Relaxed structures from a DFT study of these cases:
- an O vacancy with added 2 H near the interface of amorphous SiO2 on β-Ga2O3(-201)
- an O vacancy near the interface of amorphous SiO2 on β-Ga2O3(-201)

They can include metastable forms and reference structures, such as a clean host or a free molecule. Learned potentials proposed many of the starting structures, and made any amorphous part.

A periodic cell (Ga60H2O155Si33, charge +2), relaxed in r2SCAN:
250
Lattice="10.5862 0 0 0.3246 10.5813 0 0 0 27.0751" pbc="T T T"
Ga 4.089 6.847 0.291
Ga 7.989 0.618 0.36
Ga 10.256 2.914 0.625
Ga 1.75 4.785 0.682
O 9.772 1.134 0.847
O 3.499 5.189 0.868
O 5.81 7.194 0.896
O 8.045 9.42 0.894
O 1.408 3.059 1.143
O 8.961 6.564 1.061
O 2.059 0.351 1.227
Ga 6.37 8.861 1.284
O 10.758 8.904 1.27
O 6.943 1.658 1.418
O 3.031 8.016 1.385
O 4.105 2.407 1.477
O 6.286 4.505 1.461
O 5.133 10.132 1.522
O 9.072 3.876 1.588
O 0.832 5.988 1.711
Ga 4.547 4.116 2.209
Ga 0.141 0.105 2.272
Ga 5.309 1.237 2.32
Ga 7.434 3.263 2.291
Ga 6.574 6.135 2.326
Ga 9.025 8.478 2.263
Ga 2.464 2.119 2.403
Ga 1.469 7.572 2.415
Ga 3.514 9.631 2.394
Ga 9.686 5.482 2.532
O 7.186 8.025 2.973
O 0.78 1.539 3.333
O 1.7 9.336 3.329
O 9.514 10.075 3.268
O 5.774 2.901 3.45
O 2.976 3.694 3.426
O 5.074 5.705 3.399
O 10.03 7.309 3.423
O 3.478 0.767 3.451
O 7.947 5.34 3.453
O 6.336 0.143 3.659
O 8.503 2.318 3.683
O 4.506 8.582 3.696
O 10.689 4.419 3.769
O 2.291 6.58 3.815
Ga 8.017 0.631 4.148
Ga 10.212 2.709 4.181
Ga 1.829 4.85 4.214
Ga 4.028 6.904 4.246
Ga 6.179 9.071 4.234
Ga 5.577 3.114 5.24
Ga 1.543 9.441 5.204
Ga 3.405 0.968 5.275
Ga 7.768 5.237 5.281
Ga 9.936 7.331 5.274
O 5.068 1.457 5.901
O 7.25 3.585 5.904
O 9.436 5.683 5.936
O 1.007 7.814 5.895
O 3.195 9.891 5.88
O 0.043 0.051 6
O 6.582 6.438 6.02
O 8.729 8.523 6.006
O 7.87 0.734 6.053
O 2.251 2.163 6.083
O 10.071 2.834 6.075
O 4.432 4.296 6.068
O 1.658 4.951 6.101
O 3.84 7.074 6.106
O 6.016 9.197 6.077
Ga 0.679 1.582 7.033
Ga 9.4 10.048 6.997
Ga 6.096 0.382 7.081
Ga 8.288 2.477 7.058
Ga 2.876 3.719 7.064
Ga 10.495 4.57 7.105
Ga 5.045 5.828 7.064
Ga 2.071 6.706 7.079
Ga 7.203 7.934 7.069
Ga 4.23 8.831 7.095
O 9.478 1.221 8.067
O 3.27 5.455 8.103
O 5.454 7.592 8.08
O 2.69 8.234 8.141
O 7.61 9.698 8.076
O 4.869 10.388 8.141
O 6.767 1.875 8.221
O 1.087 3.33 8.151
O 8.942 3.951 8.201
O 0.535 6.101 8.163
O 1.635 0.526 8.33
O 3.89 2.687 8.349
O 6.081 4.787 8.331
O 8.227 6.862 8.343
O 10.374 8.994 8.307
Ga 3.33 1.009 8.834
Ga 9.933 7.299 8.848
Ga 5.578 3.119 8.894
Ga 7.773 5.173 8.902
Ga 1.495 9.412 8.866
Ga 9.338 1.341 9.873
Ga 3.11 5.572 9.934
Ga 5.279 7.708 9.911
Ga 7.484 9.781 9.894
Ga 0.948 3.442 10.001
O 4.793 6.036 10.472
O 6.981 8.11 10.47
O 9.139 10.284 10.498
O 0.355 1.814 10.63
O 2.615 3.931 10.606
O 3.13 1.206 10.679
O 2.03 6.831 10.738
O 9.802 7.339 10.739
O 4.224 8.978 10.677
O 1.304 9.47 10.731
O 5.579 3.294 10.783
O 7.644 5.207 10.809
O 10.373 4.612 10.904
O 6.142 0.151 11.173
O 8.289 2.296 11.244
Ga 4.204 0.029 11.718
Ga 0.541 6.192 11.678
Ga 7.992 7.037 11.672
Ga 2.707 8.407 11.707
Ga 10.18 9.144 11.691
Ga 5.708 5.019 11.778
Ga 1.447 0.709 11.879
Ga 8.817 4.156 11.932
Ga 6.391 2.031 11.95
Ga 3.503 2.91 12.009
O 8.54 8.675 12.58
O 10.383 0.143 12.706
O 4.733 1.615 12.713
O 6.394 6.511 12.668
O 2.985 10.062 12.661
Ga 9.185 1.445 12.794
O 1.925 2.318 12.893
O 4.214 4.487 12.855
O 3.71 7.37 12.942
O 0.674 7.844 12.854
Ga 6.984 9.604 12.91
O 1.484 5.178 12.986
O 8.986 5.878 12.975
O 6.941 3.577 13.198
O 7.462 0.788 13.338
O 9.706 3.115 13.31
Ga 3.137 5.796 13.646
Ga 5.439 7.815 13.649
Ga 0.874 3.574 13.725
H 7.27 1.208 14.216
Si 8.586 6.27 14.54
Si 0.622 7.81 14.494
O 7.456 7.418 14.822
Si 7.002 3.697 14.858
O 1.805 6.812 15.022
O 0.904 9.303 14.979
O 9.923 7.01 15.103
O 8.045 4.892 15.217
O 4.804 7.343 15.295
O 7.552 2.24 15.425
O 0.796 4.195 15.437
O 5.557 3.905 15.568
O 9.279 0.27 15.704
O 3.225 5.116 15.714
H 7.316 7.714 15.747
Si 1.591 5.468 15.985
Si 0.526 10.35 16.153
O 1.19 1.049 16.348
Si 8.132 1.118 16.485
O 3.257 2.726 16.454
Si 4.218 4.018 16.472
Si 4.806 8.012 16.731
O 3.892 9.358 16.871
O 6.867 0.254 16.988
O 6.381 8.413 17.084
Si 2.152 1.932 17.347
O 1.008 5.961 17.376
O 0.544 9.437 17.469
O 8.922 1.741 17.71
O 4.239 7.049 17.908
O 4.532 4.497 17.987
Si 6.756 9.671 18.062
O 8.076 4.125 18.175
O 3.08 1.012 18.277
O 1.299 2.884 18.342
Si 3.813 10.05 18.356
O 9.161 6.391 18.66
Si 4.888 5.877 18.814
O 6.487 6.139 18.783
Si 0.196 6.236 18.768
Si 8.433 2.723 18.888
O 5.368 9.964 18.881
Si 0.999 9.145 18.998
O 8.008 9.381 19.039
Si 7.906 5.454 19.096
O 2.588 9.386 19.192
O 0.757 7.602 19.37
O 7.059 2.168 19.54
Si 0.623 3.393 19.744
O 0.549 5.003 19.72
O 10.539 10.061 19.844
O 9.704 2.806 19.873
O 4.312 5.924 20.317
Si 8.998 9.737 20.296
O 7.898 4.961 20.63
Si 6.921 1.537 21.044
O 8.065 0.41 21.081
O 1.418 3.008 21.067
O 5.459 0.887 21.25
O 9.106 8.513 21.339
O 3.295 10.301 21.736
Si 4.385 5.597 21.932
Si 7.292 4.343 22.016
O 7.325 2.721 22.06
O 5.728 4.72 22.139
Si 4.133 0.816 22.181
O 3.554 2.303 22.241
O 3.018 4.802 22.308
Si 2.338 3.337 22.357
O 0.881 8.794 22.562
Si 9.823 8.648 22.798
Si 2.158 9.787 22.842
O 4.505 6.88 22.917
O 8.259 4.919 23.163
O 1.184 0.593 23.329
O 9.267 10.014 23.493
O 9.313 7.346 23.614
O 4.6 0.471 23.686
O 1.45 3.118 23.721
O 3.069 9.191 24.032
Si 8.25 6.214 24.136
O 6.711 6.628 24.246
Si 0.903 1.746 24.4
Si 5.201 7.165 24.391
O 9.906 1.626 24.737
O 5.509 8.737 24.725
Si 4.408 9.888 24.663
Si 8.981 0.264 24.881
O 7.658 0.74 25.648
O 8.685 5.789 25.618
O 4.25 6.632 25.573
O 1.637 1.46 25.835
O 9.912 9.725 25.912
O 4.065 10.508 26.123
O 10.8 7.244 26.31
O 1.792 9.392 26.333
Si 2.241 0.194 26.663
O 10.7 4.651 26.712
Si 0.357 8.798 26.687
Si 9.766 6.055 26.761

A periodic cell (Ga60H2O155Si33, charge +2), relaxed in r2SCAN:
250
Lattice="10.5862 0 0 0.3246 10.5813 0 0 0 27.0751" pbc="T T T"
Ga 4.094 6.839 0.295
Ga 7.992 0.607 0.36
Ga 10.259 2.906 0.624
Ga 1.754 4.777 0.684
O 9.774 1.126 0.848
O 3.504 5.181 0.874
O 5.814 7.185 0.906
O 8.049 9.411 0.9
O 1.412 3.051 1.145
O 8.968 6.554 1.06
O 2.062 0.344 1.23
Ga 6.374 8.852 1.293
O 10.762 8.895 1.273
O 6.946 1.647 1.421
O 3.038 8.008 1.391
O 4.109 2.397 1.482
O 6.289 4.495 1.469
O 5.136 10.123 1.526
O 9.077 3.866 1.594
O 0.841 5.978 1.718
Ga 4.55 4.106 2.215
Ga 0.147 0.098 2.27
Ga 5.314 1.227 2.325
Ga 7.438 3.251 2.293
Ga 6.577 6.126 2.332
Ga 9.031 8.471 2.268
Ga 2.468 2.11 2.406
Ga 1.474 7.565 2.418
Ga 3.519 9.622 2.4
Ga 9.691 5.475 2.531
O 7.192 8.018 2.981
O 0.785 1.531 3.334
O 1.706 9.329 3.333
O 9.522 10.068 3.271
O 2.98 3.686 3.429
O 5.081 5.695 3.413
O 10.038 7.304 3.427
O 3.482 0.757 3.458
O 5.777 2.888 3.456
O 7.954 5.34 3.456
O 6.34 0.133 3.665
O 8.506 2.309 3.684
O 4.513 8.575 3.707
O 10.694 4.415 3.771
O 2.298 6.576 3.822
Ga 8.022 0.621 4.151
Ga 10.216 2.703 4.174
Ga 1.834 4.845 4.212
Ga 6.187 9.062 4.245
Ga 4.035 6.896 4.254
Ga 5.587 3.099 5.247
Ga 1.548 9.433 5.207
Ga 3.417 0.952 5.283
Ga 7.772 5.241 5.282
Ga 9.947 7.327 5.279
O 5.077 1.443 5.915
O 7.259 3.587 5.898
O 9.443 5.68 5.936
O 1.018 7.808 5.907
O 3.2 9.876 5.89
O 0.051 0.04 6.01
O 6.591 6.436 6.041
O 8.744 8.514 6.022
O 7.878 0.726 6.052
O 2.264 2.149 6.093
O 10.082 2.829 6.069
O 4.445 4.277 6.086
O 1.671 4.943 6.098
O 3.85 7.061 6.119
O 6.024 9.186 6.09
Ga 0.684 1.574 7.031
Ga 8.297 2.474 7.042
Ga 9.403 10.045 7.013
Ga 6.11 0.37 7.102
Ga 2.885 3.703 7.071
Ga 10.505 4.564 7.092
Ga 5.058 5.815 7.078
Ga 2.084 6.692 7.083
Ga 7.215 7.936 7.093
Ga 4.242 8.817 7.1
O 9.485 1.222 8.057
O 1.099 3.333 8.143
O 3.277 5.434 8.109
O 5.458 7.587 8.105
O 7.63 9.694 8.091
O 4.865 10.367 8.149
O 6.785 1.887 8.202
O 8.957 3.941 8.2
O 0.547 6.089 8.162
O 2.71 8.216 8.166
O 1.641 0.524 8.339
O 6.086 4.778 8.348
O 10.397 8.993 8.326
O 3.892 2.668 8.381
O 8.24 6.854 8.353
Ga 3.339 0.99 8.848
Ga 9.949 7.291 8.843
Ga 5.589 3.102 8.905
Ga 7.786 5.162 8.903
Ga 1.518 9.408 8.863
Ga 9.306 1.374 9.858
Ga 3.117 5.534 9.938
Ga 5.294 7.708 9.937
Ga 7.485 9.818 9.932
Ga 0.933 3.477 9.985
O 4.775 6.046 10.493
O 6.988 8.139 10.475
O 9.166 10.302 10.489
O 0.344 1.84 10.579
O 2.618 3.893 10.617
O 3.091 1.099 10.716
O 2.014 6.783 10.736
O 9.836 7.359 10.728
O 6.045 0.388 10.837
O 5.557 3.305 10.793
O 7.648 5.214 10.8
O 4.238 8.952 10.796
O 1.4 9.487 10.761
O 10.357 4.609 10.915
O 8.291 2.299 11.251
Ga 4.359 0.018 11.662
Ga 0.507 6.177 11.708
Ga 7.996 7.054 11.65
Ga 2.693 8.297 11.707
Ga 10.216 9.162 11.657
Ga 1.43 0.765 11.764
Ga 5.711 4.998 11.774
Ga 6.407 1.985 11.886
Ga 3.52 2.906 12.046
Ga 8.788 4.17 11.974
O 8.627 8.677 12.545
O 6.376 6.498 12.638
O 10.429 0.166 12.67
O 4.751 1.584 12.713
O 3.004 10.077 12.748
Ga 9.175 1.425 12.811
O 0.748 7.865 12.845
O 1.931 2.292 12.899
O 4.21 4.483 12.873
O 1.479 5.163 13
O 9.008 5.913 12.952
O 3.671 7.368 13.016
O 6.955 3.6 13.176
O 9.704 3.101 13.313
O 7.481 0.736 13.354
Ga 7.236 9.288 13.563
Ga 0.863 3.558 13.728
Ga 3.123 5.766 13.698
Ga 5.439 7.713 13.731
H 2.956 10.106 13.714
H 7.248 1.25 14.165
Si 8.507 6.435 14.493
Si 0.621 7.833 14.489
O 7.474 7.654 14.656
Si 6.992 3.768 14.841
O 1.769 6.816 15.046
O 0.942 9.342 14.955
O 9.895 7.089 15.07
O 7.929 5.056 15.171
O 7.58 2.328 15.423
O 0.763 4.182 15.438
O 4.783 7.237 15.357
O 5.527 3.912 15.536
O 9.262 0.293 15.661
O 3.179 5.102 15.698
Si 1.543 5.462 15.989
Si 0.503 10.377 16.135
O 1.164 1.081 16.302
O 3.246 2.722 16.425
Si 8.117 1.157 16.455
Si 4.2 4.021 16.454
Si 4.826 7.981 16.762
O 3.886 9.332 16.846
O 6.854 0.272 16.93
O 6.354 8.419 17.136
Si 2.125 1.953 17.322
O 0.959 5.947 17.377
O 0.53 9.465 17.447
O 8.917 1.731 17.7
O 4.212 7.053 17.949
O 4.5 4.495 17.97
Si 6.739 9.701 18.037
O 3.028 1.006 18.238
O 8.073 4.119 18.168
O 1.288 2.912 18.32
Si 3.801 10.055 18.322
O 9.134 6.393 18.684
Si 4.86 5.862 18.825
O 6.458 6.11 18.796
Si 10.752 6.241 18.776
Si 8.431 2.716 18.881
O 5.352 10.043 18.852
Si 0.99 9.157 18.978
O 7.994 9.446 19.026
Si 7.884 5.443 19.096
O 2.58 9.386 19.167
O 0.739 7.616 19.345
O 7.061 2.16 19.54
Si 0.618 3.404 19.736
O 0.537 5.015 19.731
O 10.537 10.075 19.828
O 9.705 2.802 19.861
O 4.286 5.887 20.329
Si 8.993 9.756 20.282
O 7.885 4.942 20.629
Si 6.921 1.531 21.046
O 8.078 0.419 21.097
O 1.421 3.01 21.051
O 5.462 0.875 21.254
O 9.103 8.521 21.319
O 3.294 10.286 21.732
Si 4.374 5.581 21.944
Si 7.284 4.334 22.019
O 7.314 2.714 22.067
Si 4.131 0.803 22.176
O 3.545 2.288 22.231
O 5.721 4.712 22.154
O 3.01 4.788 22.332
Si 2.331 3.323 22.353
O 0.877 8.784 22.55
Si 9.819 8.642 22.78
Si 2.155 9.774 22.836
O 4.498 6.87 22.922
O 8.255 4.91 23.163
O 1.179 0.578 23.325
O 9.265 9.999 23.493
O 9.309 7.336 23.593
O 4.591 0.465 23.685
O 1.438 3.101 23.713
O 3.062 9.182 24.032
Si 8.249 6.209 24.128
O 6.711 6.624 24.246
Si 0.897 1.73 24.397
Si 5.2 7.159 24.391
O 9.902 1.61 24.739
O 5.505 8.73 24.722
Si 4.402 9.88 24.66
Si 8.978 0.247 24.88
O 8.692 5.789 25.611
O 4.255 6.624 25.579
O 7.655 0.724 25.65
O 1.635 1.45 25.833
O 9.911 9.711 25.915
O 4.065 10.499 26.123
O 0.222 7.234 26.312
O 1.794 9.384 26.337
Si 2.241 0.186 26.664
O 10.702 4.643 26.715
Si 0.36 8.788 26.688
Si 9.769 6.048 26.757

A periodic cell (Ga60H2O155Si33, charge +2), relaxed in r2SCAN:
250
Lattice="10.5862 0 0 0.3246 10.5813 0 0 0 27.0751" pbc="T T T"
Ga 4.087 6.846 0.292
Ga 7.982 0.62 0.357
Ga 10.253 2.919 0.624
Ga 1.746 4.79 0.687
O 9.766 1.139 0.844
O 3.495 5.193 0.884
O 5.805 7.195 0.907
O 8.04 9.424 0.902
O 1.405 3.064 1.147
O 8.956 6.558 1.056
O 2.053 0.358 1.22
Ga 6.365 8.863 1.289
O 10.751 8.907 1.27
O 6.941 1.659 1.425
O 3.029 8.021 1.384
O 4.103 2.412 1.485
O 6.282 4.508 1.476
O 5.129 10.136 1.522
O 9.073 3.875 1.602
O 0.833 5.99 1.72
Ga 4.543 4.119 2.223
Ga 0.139 0.111 2.266
Ga 5.306 1.239 2.324
Ga 7.431 3.264 2.297
Ga 6.57 6.14 2.337
Ga 9.022 8.487 2.27
Ga 2.461 2.123 2.405
Ga 1.469 7.578 2.415
Ga 3.51 9.635 2.391
Ga 9.684 5.489 2.532
O 7.183 8.03 2.981
O 0.775 1.545 3.334
O 1.696 9.343 3.327
O 9.513 10.084 3.271
O 2.973 3.698 3.435
O 5.077 5.709 3.422
O 10.027 7.317 3.426
O 3.472 0.768 3.453
O 5.769 2.901 3.462
O 7.947 5.353 3.462
O 6.331 0.146 3.667
O 8.496 2.325 3.693
O 4.503 8.588 3.703
O 10.688 4.431 3.778
O 2.292 6.591 3.823
Ga 8.014 0.635 4.153
Ga 10.208 2.719 4.175
Ga 1.829 4.861 4.218
Ga 6.176 9.074 4.244
Ga 4.027 6.911 4.261
Ga 1.537 9.447 5.201
Ga 3.403 0.964 5.277
Ga 5.579 3.109 5.254
Ga 7.767 5.247 5.288
Ga 9.939 7.341 5.279
O 5.063 1.452 5.913
O 7.247 3.598 5.915
O 9.435 5.695 5.939
O 1.01 7.822 5.903
O 3.189 9.888 5.883
O 0.035 0.054 6.002
O 8.729 8.526 6.017
O 7.863 0.739 6.056
O 2.256 2.165 6.089
O 10.072 2.849 6.073
O 4.441 4.289 6.097
O 1.674 4.965 6.107
O 6.587 6.432 6.067
O 3.849 7.071 6.128
O 6.011 9.186 6.091
Ga 0.667 1.593 7.02
Ga 9.387 10.06 7.01
Ga 6.095 0.384 7.099
Ga 8.284 2.487 7.061
Ga 2.881 3.715 7.077
Ga 10.496 4.585 7.1
Ga 5.053 5.817 7.095
Ga 2.075 6.709 7.091
Ga 7.211 7.942 7.094
Ga 4.232 8.826 7.098
O 9.472 1.238 8.067
O 1.106 3.357 8.136
O 3.288 5.458 8.131
O 5.452 7.592 8.125
O 7.613 9.701 8.083
O 4.854 10.375 8.144
O 6.767 1.895 8.211
O 8.942 3.965 8.205
O 0.534 6.111 8.159
O 2.693 8.24 8.157
O 1.627 0.539 8.306
O 10.37 8.999 8.316
O 3.892 2.681 8.388
O 6.055 4.793 8.412
O 8.226 6.869 8.376
Ga 3.32 1.002 8.821
Ga 1.487 9.432 8.83
Ga 7.77 5.176 8.925
Ga 9.938 7.301 8.867
Ga 5.584 3.098 8.96
Ga 9.298 1.409 9.878
Ga 7.477 9.838 9.914
Ga 0.972 3.49 9.976
Ga 3.152 5.553 9.958
Ga 5.323 7.725 9.951
O 0.363 1.859 10.548
O 7.003 8.167 10.523
O 9.151 10.319 10.483
O 2.651 3.912 10.628
O 4.774 6.098 10.641
O 3.054 1.094 10.682
O 2 6.802 10.692
O 1.348 9.521 10.726
O 5.557 3.285 10.85
O 7.649 5.234 10.833
O 9.835 7.38 10.757
O 4.212 8.943 10.792
O 6.024 0.363 10.856
O 10.392 4.633 10.883
O 8.314 2.364 11.218
Ga 4.309 0.038 11.614
Ga 0.529 6.18 11.711
Ga 8.023 7.079 11.714
Ga 2.593 8.362 11.65
Ga 10.187 9.205 11.668
Ga 1.41 0.816 11.764
Ga 8.845 4.15 11.925
Ga 5.82 4.948 11.872
Ga 6.43 1.952 11.991
Ga 3.552 2.936 12.058
H 4.277 6.918 12.156
O 8.656 8.679 12.637
O 10.428 0.199 12.669
O 4.705 1.561 12.708
O 6.398 6.551 12.681
O 2.969 10.062 12.726
O 0.821 7.878 12.836
Ga 9.138 1.431 12.892
O 1.949 2.316 12.89
O 4.245 4.499 12.921
O 9.068 5.879 12.95
O 3.69 7.289 12.854
O 1.518 5.178 13.005
O 7.46 0.819 13.211
O 6.935 3.632 13.179
O 9.735 3.111 13.298
Ga 7.238 9.658 13.327
Ga 0.883 3.575 13.724
H 2.927 10.097 13.693
Ga 3.166 5.752 13.78
Ga 6.017 7.729 14.087
Si 0.709 7.81 14.481
Si 8.661 6.269 14.553
Si 7.05 3.689 14.857
O 7.619 7.405 14.898
O 1.906 6.821 15.031
O 0.985 9.316 14.963
O 10.058 6.956 15.063
O 8.123 4.866 15.18
O 4.72 7.335 15.281
O 7.611 2.293 15.443
O 0.825 4.197 15.439
O 9.272 0.239 15.627
O 5.589 3.927 15.564
O 3.239 5.086 15.743
Si 1.602 5.47 16.005
Si 0.511 10.36 16.127
O 1.169 1.072 16.281
Si 8.101 1.093 16.406
O 3.286 2.679 16.409
Si 4.252 3.971 16.472
Si 4.75 7.972 16.759
O 6.842 0.211 16.908
O 3.801 9.301 16.882
O 6.28 8.394 17.122
Si 2.133 1.941 17.298
O 1.003 5.986 17.371
O 0.542 9.459 17.447
O 8.898 1.642 17.681
O 4.176 6.966 17.895
O 4.518 4.424 18.001
Si 6.707 9.669 18.022
O 8.082 4.076 18.14
O 2.998 0.992 18.25
O 1.301 2.925 18.278
Si 3.763 10.042 18.351
O 9.132 6.362 18.631
Si 8.436 2.663 18.836
Si 4.864 5.821 18.81
O 6.459 6.078 18.754
Si 10.748 6.235 18.756
O 5.323 10.02 18.846
Si 0.962 9.151 18.988
O 7.95 9.393 19.024
Si 7.887 5.406 19.056
O 2.55 9.378 19.211
O 0.704 7.61 19.353
O 7.06 2.141 19.515
Si 0.619 3.388 19.7
O 0.527 4.999 19.701
O 9.715 2.765 19.814
O 10.491 10.062 19.818
O 4.295 5.894 20.314
Si 8.951 9.729 20.273
O 7.886 4.933 20.599
Si 6.903 1.528 21.023
O 1.428 3.001 21.016
O 8.033 0.391 21.087
O 5.432 0.897 21.23
O 9.079 8.505 21.32
O 3.278 10.291 21.728
Si 4.372 5.576 21.93
O 7.313 2.71 22.04
Si 7.283 4.331 21.992
O 5.719 4.707 22.132
Si 4.118 0.804 22.171
O 3.526 2.285 22.257
Si 2.314 3.324 22.334
O 3.001 4.786 22.304
O 0.86 8.789 22.542
Si 9.801 8.641 22.777
Si 2.139 9.775 22.831
O 4.491 6.858 22.919
O 8.247 4.914 23.14
O 1.166 0.578 23.327
O 9.247 10 23.489
O 9.299 7.337 23.597
O 4.6 0.442 23.668
O 1.404 3.109 23.686
O 3.05 9.178 24.022
Si 8.24 6.204 24.119
O 6.702 6.616 24.245
Si 0.877 1.739 24.385
Si 5.188 7.146 24.391
O 9.883 1.614 24.729
O 5.486 8.718 24.733
Si 4.39 9.874 24.652
Si 8.959 0.252 24.873
O 7.64 0.732 25.648
O 8.686 5.779 25.602
O 4.244 6.608 25.578
O 1.618 1.468 25.824
O 9.892 9.719 25.913
O 4.047 10.51 26.107
O 10.793 7.243 26.31
O 1.775 9.4 26.329
Si 2.226 0.202 26.652
O 10.695 4.652 26.718
Si 0.344 8.799 26.684
Si 9.756 6.054 26.751
